According to DFT-r2SCAN, the (001) surface of VAlF5 (Immm) (11.3 Å film) has a magnetic moment of 0.4 μB/atom.
According to DFT-PBEsol, a (100) film of CdCoOS (about 11 Å thick (on the ordered crystal's own axes), with Pb for the outermost Cd) (remark: doubtful: the cells may differ in a second way, such as a distortion that only some of them made, so their differences needn't come from the stated change) has a magnetic moment of 0.5 μB/atom.